Calculations on a (101)-oriented surface of La₈SnBi₅ (space group I-4, tetragonal) (outermost layer Bi, subsurface La, Bi and 2 La) with r²SCAN+rVV10 yield a workfunction of 3.58 eV.

Calculations on the (111) surface of NpAl2 (space group Fd-3m) (ending in 3 Al over Np) with r²SCAN yield a workfunction of 4.39 eV.

Calculations on a (001)-oriented surface of Sc₆CP₂Se₃ (space group C2/m, monoclinic) (outermost layer half a plane of P, subsurface Sc) with r²SCAN yield a workfunction of 3.86 eV.

Calculations on a (103)-oriented surface of SrRu₂Ge₂ (space group I4/mmm, tetragonal) (outermost layer Ru, subsurface Ge) with r²SCAN yield a workfunction of 4.03 eV.

With r²SCAN, we obtain for a (11-2)-oriented surface of ScTi₅N₄ (space group C2/m, monoclinic) (outermost layer ScTi₅N₄, subsurface ScTi₅N₄) a workfunction of 3.25 eV.

With r²SCAN, we obtain for a (106)-oriented surface of Ti₈PdZn₃ (space group P4/mmm, tetragonal) (outermost layer Ti₈PdZn₃, subsurface Ti₈PdZn₃) a workfunction of 4.34 eV.

Calculations on a (100)-oriented surface of CaIrIn₂Ga₂ (space group Pmma, orthorhombic) (outermost layer half a plane of In, subsurface CaIrGa) with r²SCAN yield a workfunction of 3.83 eV.

Calculations on the (110) surface of Ti5Te4 (space group I4/m) (ending in Te over Ti) with r²SCAN yield a workfunction of 3.99 eV.

Calculations on a (110)-oriented surface of CsCl-type ScCo (outermost layer ScCo, subsurface ScCo) with r²SCAN yield a workfunction of 4.20 eV.

Calculations on a (010)-oriented surface of Au₃In (space group Pmmn, orthorhombic) (outermost layer 2 Au, subsurface AuIn) with r²SCAN yield a workfunction of 5.15 eV.

Calculations on a (101)-oriented surface of CuMg₄O₅ (space group I4/mmm, tetragonal) (outermost layer Cu, subsurface O) with r²SCAN yield a workfunction of 4.59 eV.

With r²SCAN, we obtain for a (11-23)-oriented surface of ScRh₃Si₇ (space group R-3c, rhombohedral) (outermost layer Si, subsurface 2 Si) a workfunction of 4.80 eV.